DFT results

Formula	Symmetry	Case	Theory	Remark	Result	lab value
Tl3TaSe4	I-43m	-	revPBE	-	direction-averaged hole mass m_h (harmonic mean) 1.108 m₀	-
InGaAl2N4	P-6m2	at 4 GPa	DFT-LDA	-	direction-averaged hole mass m_h (harmonic mean) 0.578 m₀	-
Suzuki phase Li6MgF8	-	(110) plane strained biaxially by -1%	DFT (PBEsol)	doubtful	direction-averaged hole mass m_h (harmonic mean) 2.696 m₀	-
BaCaTi2O6	Amm2	-	WC	-	direction-averaged hole mass m_h (harmonic mean) 1.252 m₀	-
CsCl-type thallium bromide	Pm-3m	keeping the TlI lattice	DFT-LDA	-	direction-averaged hole mass m_h (harmonic mean) 0.399 m₀	unstrained TlBr (cubic, Pm-3m): hole mass = 0.7 m_e (polaron)
Pb2HfSnO6	P4/mmm	-	DFT (PBE)	-	direction-averaged hole mass m_h (harmonic mean) 1.683 m₀	-
ordered GaP0.6As0.4	R3m	-	DFT (PBE)	-	direction-averaged hole mass m_h (harmonic mean) 0.168 m₀	-
W2MoS6	-	sheet, +4.8% uniaxial strain along a shortest lattice vector, other dimensions held	DFT (PBEsol)	-	direction-averaged hole mass m_h (harmonic mean) 1.945 m₀; energy relative to the unstrained structure 26.45 meV per atom; uniaxial stress (tension positive) 5.967 N/m	-